First-principles data

SrScGa$_4$ [P6/mmm] was studied in r2SCAN, where its orbital-resolved DOS at E$_F$ for Sr 4d (eV⁻¹ per Sr atom) equals 0.31, its orbital-resolved DOS at E$_F$ for Sc 3d (eV⁻¹ per Sc atom) equals 0.58, its orbital-resolved DOS at E$_F$ for Ga 4s (eV⁻¹ per Ga atom) equals 0.010 and its orbital-resolved DOS at E$_F$ for Ga 4p (eV⁻¹ per Ga atom) equals 0.18. Within r2SCAN+rVV10, AuF [Pnma] is found to have an orbital-resolved DOS at E$_F$ for Au 5d (eV⁻¹ per Au atom) of 0.063 and an orbital-resolved DOS at E$_F$ for F 2p (eV⁻¹ per F atom) of 0.020. Within r2SCAN, LaAg$_2$Sn$_2$ [P2$_1$/m] is found to have an orbital-resolved DOS at E$_F$ for La 5d (eV⁻¹ per La atom) of 0.66, an orbital-resolved DOS at E$_F$ for La 4f (eV⁻¹ per La atom) of 0.12, an orbital-resolved DOS at E$_F$ for Ag 4d (eV⁻¹ per Ag atom) of 0.079, an orbital-resolved DOS at E$_F$ for Sn 5s (eV⁻¹ per Sn atom) of 0.045 and an orbital-resolved DOS at E$_F$ for Sn 5p (eV⁻¹ per Sn atom) of 0.45. Within r2SCAN, FeCo$_2$Ni [P4/mmm] is found to have an orbital-resolved DOS at E$_F$ for Fe 3d (eV⁻¹ per Fe atom) of 0.39, an orbital-resolved DOS at E$_F$ for Co 3d (eV⁻¹ per Co atom) of 0.76 and an orbital-resolved DOS at E$_F$ for Ni 3d (eV⁻¹ per Ni atom) of 0.54. Within r2SCAN+rVV10, Rb$_3$Ce$_3$CrSe$_8$ [R$\bar{3}$m] is found to have an orbital-resolved DOS at E$_F$ for Ce 5d (eV⁻¹ per Ce atom) of 0.010, an orbital-resolved DOS at E$_F$ for Ce 4f (eV⁻¹ per Ce atom) of 4.60, an orbital-resolved DOS at E$_F$ for Cr 3d (eV⁻¹ per Cr atom) of 0.006 and an orbital-resolved DOS at E$_F$ for Se 4p (eV⁻¹ per Se atom) of 0.003. Within r2SCAN, La$_2$Pt$_3$CuSb$_4$ [P$\bar{4}$m2] is found to have an orbital-resolved DOS at E$_F$ for La 5d (eV⁻¹ per La atom) of 0.34, an orbital-resolved DOS at E$_F$ for La 4f (eV⁻¹ per La atom) of 0.096, an orbital-resolved DOS at E$_F$ for Pt 5d (eV⁻¹ per Pt atom) of 0.19, an orbital-resolved DOS at E$_F$ for Cu 3d (eV⁻¹ per Cu atom) of 0.077, an orbital-resolved DOS at E$_F$ for Sb 5s (eV⁻¹ per Sb atom) of 0.027 and an orbital-resolved DOS at E$_F$ for Sb 5p (eV⁻¹ per Sb atom) of 0.23. Within r2SCAN, Pt$_2$Au [P$\bar{3}$m1] is found to have an orbital-resolved DOS at E$_F$ for Pt 5d (eV⁻¹ per Pt atom) of 1.51 and an orbital-resolved DOS at E$_F$ for Au 5d (eV⁻¹ per Au atom) of 0.28. Within r2SCAN, Sr$_4$CaAg$_2$ [P2$_1$/m] is found to have an orbital-resolved DOS at E$_F$ for Sr 4d (eV⁻¹ per Sr atom) of 0.88, an orbital-resolved DOS at E$_F$ for Ca 3d (eV⁻¹ per Ca atom) of 0.59 and an orbital-resolved DOS at E$_F$ for Ag 4d (eV⁻¹ per Ag atom) of 0.033. Within r2SCAN, NbRh3 [P63/mmc] is found to have an orbital-resolved DOS at E$_F$ for Nb 4d (eV⁻¹ per Nb atom) of 0.33 and an orbital-resolved DOS at E$_F$ for Rh 4d (eV⁻¹ per Rh atom) of 0.61. YPt2Zn3 [P6/mmm] was studied in r2SCAN, where its orbital-resolved DOS at E$_F$ for Y 4d (eV⁻¹ per Y atom) equals 0.97, its orbital-resolved DOS at E$_F$ for Pt 5d (eV⁻¹ per Pt atom) equals 0.17 and its orbital-resolved DOS at E$_F$ for Zn 3d (eV⁻¹ per Zn atom) equals 0.013. CaPdAgAu [I-4m2] was studied in r2SCAN, where its orbital-resolved DOS at E$_F$ for Ca 3d (eV⁻¹ per Ca atom) equals 0.26, its orbital-resolved DOS at E$_F$ for Pd 4d (eV⁻¹ per Pd atom) equals 0.11, its orbital-resolved DOS at E$_F$ for Ag 4d (eV⁻¹ per Ag atom) equals 0.022 and its orbital-resolved DOS at E$_F$ for Au 5d (eV⁻¹ per Au atom) equals 0.032. Li3Tl2 [R-3m] was studied in r2SCAN, where its orbital-resolved DOS at E$_F$ for Tl 6s (eV⁻¹ per Tl atom) equals 0.053 and its orbital-resolved DOS at E$_F$ for Tl 6p (eV⁻¹ per Tl atom) equals 0.44.